{"compound": "intermetallic Ti2NbCo6Al3", "space_group": "Pmm2", "system": "Ta_Ti center (next to 4 Al and 8 Co), on 1 of 8 sublattice sites", "method": "DFT (r2SCAN)", "substitution energy [eV]": 1.0}
{"compound": "HfTaNbC3", "space_group": "P3m1", "system": "B substituting for C (site 5 of 6), 1 in 24", "method": "hybrid DFT (HSE06)", "remark": "doubtful: this method may have relaxed the cell to another structure than the given one", "substitution energy [eV]": 0.1}
{"compound": "germanium", "space_group": "P4_32_12", "system": "Nb_Ge center (site 2 of 2), on 1 of 24 sublattice sites", "method": "DFT (r2SCAN)", "remark": "doubtful: it includes the strain energy of another functional's geometry", "substitution energy [eV]": 2.7}
{"compound": "ZnIn3AsTe4", "space_group": "P1", "system": "Cu substituting for Zn, 1 in 4", "method": "hybrid DFT (HSE06)", "remark": "doubtful: it includes the strain energy of another functional's geometry", "substitution energy [eV]": 1.4}
{"compound": "silver copper oxide (AgCu2O4)", "space_group": "C2/c", "system": "Cd_Cu center, on 1 of 8 sublattice sites", "method": "hybrid DFT (HSE06)", "substitution energy [eV]": 0.1}
{"compound": "Mo3VS3Te5", "space_group": "P1", "system": "Ta substituting for Mo (site 1 of 3), 1 in 6", "method": "optB88-vdW", "remark": "doubtful: it includes the strain energy of another functional's geometry", "substitution energy [eV]": -1.0}
{"compound": "AlBP2", "space_group": "Pmn2_1", "system": "In_Al center, on 1 of 8 sublattice sites", "method": "DFT (PBEsol)", "substitution energy [eV]": 1.2}
{"compound": "Hf3Ni4As4", "space_group": "P1", "system": "Sn substituting for As (site 1 of 4), 1 in 12", "method": "DFT (PBEsol)", "substitution energy [eV]": 1.1}